{"compound": "TiMo₃S₆Se₂", "system": "2D sheet, +2% biaxial strain in its plane", "method": "PBE", "remark": "doubtful: the gap is so narrow that the bands may be crossed or inverted", "theoretical band gap [eV]": 0.06}
{"compound": "Si7C4Ge3", "space_group": "Imm2", "system": "-2.4% biaxial strain in the (001) plane", "method": "PBEsol", "theoretical band gap [eV]": 0.00}